Computed values

| Compound | Space group | Theory | Self-trapped hole level depth [eV] | EST (hole) [eV] |
|---|---|---|---|---|
| AgC6N5H4 | P-1 | r2SCAN+rVV10 | 1.19 | 0.545 |